DFT results

compound  space group  case  method  calculated band gap [eV]
KNaPb2Br6  R3  -  LC-ωPBE  7.91
CaTlSbBr₂Cl₄  C2  -1.5% uniaxial strain along [001]  WC  2.87